Computed values

tantalum niobium oxide TaNbO₄ (C2/m, monoclinic), (001) surface plane / r²SCAN / specific surface energy 0.94 J/m^2
(101) intermetallic Sc₆Ni₂Rh surface (Immm, orthorhombic), non-spin-polarized / r²SCAN / specific surface energy 1.35 J/m^2
monoclinic Sr₂ScSbO₆ / the RPA on the volume (on r²SCAN's orbitals) / V0 (RPA) 12.94 A^3/atom
BiGaS3 (P21/m) / r²SCAN+rVV10 / theoretical density 4.86 g/cm^3 / E_hull (compound itself excluded from the hull) 59 meV/atom / E_coh per atom 3.52 eV atom⁻¹
Fe3GaAl2 (P4/mmm) / r²SCAN / mean atomic volume 12.8 A^3/atom
potassium indium telluride KInTe₂ (I4/mcm, tetragonal) / r²SCAN+rVV10 / magnetization M 0.00 μB per atom
nickel disilicide (Fm-3m, cubic) / r²SCAN / modulus of rigidity (G) 58 GPa / E 156 GPa
BaSr2Sb2O8 (R-3m) / HSE06 / calculated band gap 4.45 eV
magnesium aluminum tin nitride MgAl₂SnN₄ (I-42m, tetragonal) / GW (G0W0@HSE06) / calculated band gap 4.14 eV
silicon ditelluride (Ibam, orthorhombic) / rev-vdW-DF2 / mean atomic volume 33.6 A^3/atom
aluminum titanium niobium oxide AlTiNbO₆ (Pc, monoclinic), (11-1) surface plane / r²SCAN / specific surface energy 1.13 J/m^2
chalcopyrite BeSiAs₂ (I-42d, tetragonal) / r²SCAN / modulus of rigidity (G) 64 GPa / E 153 GPa
Tm2Mn12InSn11 (P-6m2) / r²SCAN (remark: 4f moments left out; the magnetic order is undecided) / largest atomic magnetic moment 3.76 Bohr magnetons / saturation magnetization 0.95 T / abs((N_↑ − N_↓)/(N_↑ + N_↓)) at EF 40 % / magnetic energy difference ΔE = E_other − EFM (lowest-energy other order) 3 meV per magnetic atom
intermetallic Sr₃RhSn₃ (C2/m, monoclinic) / r²SCAN / modulus of rigidity (G) 22 GPa / E 57 GPa
hafnium germanide Hf₃Ge₂ (P4/mbm, tetragonal) / r²SCAN / modulus of rigidity (G) 93 GPa / E 230 GPa
Zn2Si2AsP3 (C2) / HSE06 / HSE06 bulk modulus 88 GPa / modulus of rigidity from HSE06 55 GPa / modulus of elasticity (HSE06) 136.3 GPa
zinc beryllium telluride ZnBe₃Te₄ (P-43m, cubic) / HSE06, with r²SCAN's spin-orbit correction / calculated cell absorber Eg 2.41 eV
TiGeO₄ (I4₁md, tetragonal), compare: mixture / PBEsol against the same mixture relaxed again / formation energy with respect to competing phases (PBEsol) 52 meV/atom
Sm4InS2 (Cmcm), (012) surface / r²SCAN+rVV10 / specific surface energy 1.16 J/m^2
LuRuGe2 (Pbam) / r²SCAN / modulus of rigidity (G) 86 GPa / E 214 GPa
YSc(BO₃)₂ (R-3, rhombohedral) / HSE06 / calculated Eg^dir 6.61 eV
RbSbTe₂ (R-3m, rhombohedral) / r²SCAN+rVV10 / magnetization M 0.00 μB per atom
Bi3ScO6 (R-3) / the RPA on a reaction (on r²SCAN's orbitals, with some energies from r²SCAN) (remark: from its rivals) / RPA-calculated mean Li half-cell voltage on discharge to 1.5 V 2.03 V
LaPS₃ (Pna2₁, orthorhombic) / r²SCAN / mean atomic volume 23.4 A^3/atom
Sc₄SiS₂ (Cmmm, orthorhombic) / r²SCAN / modulus of rigidity (G) 50 GPa / E 124 GPa
copper silicide Cu₇Si (Fm-3m, cubic) / r²SCAN / bulk modulus 167 GPa
orthorhombic CrVO4 (Cmcm) / r²SCAN+U / largest atomic magnetic moment 2.38 Bohr magnetons / saturation magnetization 0.00 T / magnetic energy difference ΔE = E_other − EFM (lowest-energy other order) -8 meV per magnetic atom; vs experiment: ordered moment 2.1 μB (CrVO4 type, for Cr, neutron diffraction)
indium gallium oxide InGa₇O₁₂ (P-1, triclinic) / G0W0 with spin-orbit coupling / calculated band gap 4.60 eV
(10-12) intermetallic MnFeAl surface (P6₃/mmc, hexagonal) / r²SCAN / E_vac − EF 4.28 eV
Sc2InN (P63/mmc) / r²SCAN / modulus of rigidity (G) 75 GPa / E 183 GPa
titanium chromium germanide Ti₄Cr₂Ge₅ (Ibam, orthorhombic) / r²SCAN+DMFT at 600 K with a fixed double counting, paramagnetic / DMFT bandgap Eg in the PM phase 0.0 eV / DMFT mass enhancement 1.33 / Sommerfeld constant per formula unit calculated within DMFT 25.1 mJ/(mol K²) / maximum DMFT instantaneous local moment √⟨m_z²⟩ 2.04 Bohr magnetons / largest long-lived local moment along one axis in paramagnetic DMFT 0.51 Bohr magnetons
barium hexafluorostannate (R-3, rhombohedral) / the RPA on formation and cohesion (on r²SCAN's orbitals) (remark: from white Sn) / RPA energy of formation ΔEf -3.30 eV atom⁻¹